lanthanum manganese arsenide LaMn₄As₁₂ [Im-3, cubic] by r2SCAN -> field gradient Vzz (La) -2.04 ×10²¹ V/m², field gradient's asymmetry (La) 0.15, quadrupole coupling size (La) 10.2 MHz, highest NQR line (La) 2.17 MHz, field gradient Vzz (Mn) -1.11 ×10²¹ V/m², field gradient's asymmetry (Mn) 0.66
C₁₈H₂₀Ag₂N₄O₆S₂ [P-1, triclinic] by r²SCAN+rVV10 -> field gradient Vzz (Ag) 17.1 ×10²¹ V/m², field gradient's asymmetry (Ag) 0.86, field gradient Vzz (S) 2.26 ×10²¹ V/m², field gradient's asymmetry (S) 0.33, quadrupole coupling size (S) 3.79 MHz, highest NQR line (S) 1.93 MHz
C₁₂H₈Cl₃NO₂S [P-1, triclinic] by r²SCAN+rVV10 -> field gradient Vzz (N) -10.9 ×10²¹ V/m², field gradient's asymmetry (N) 0.30, quadrupole coupling size (N) 5.39 MHz, highest NQR line (N) 4.45 MHz, field gradient Vzz (S) 3.48 ×10²¹ V/m², field gradient's asymmetry (S) 0.37
ordered Mg₀.₇₅Zn₀.₂₅Pt₃ [P4/mmm, tetragonal] by r2SCAN -> field gradient Vzz (Zn) -0.02 ×10²¹ V/m²